First-principles data

| Crystal | Case | Functional | Remark | E(TS) − E(adsorbed reactants) [eV] | Transition-state energy relative to the separated reactants [eV] | Backward activation energy from the adsorbed product complex [eV] | Maximum rise in energy from any state to a later one on the full reaction and desorption profile [eV] |
|---|---|---|---|---|---|---|---|
| α-cristobalite SiO2(101) surface with 4.9 single silanol groups/nm² | reaction O-Si(NCO)3* + NH3 → O-Si(NCO)2(NH2)* + HNCO (co-reactant's ligand exchange; following O-H* + Si(NCO)4 → O-Si(NCO)3* + HNCO; the grafted Si is bonded to one O of the surface), 1.63 nm² cell | RPBE//r2SCAN+rVV10 | r2SCAN+rVV10 missed its lab check on barriers; other bonds change too; the reference surface relaxed to a lower form | 1.01 | 0.93 | 0.91 | 1.01 |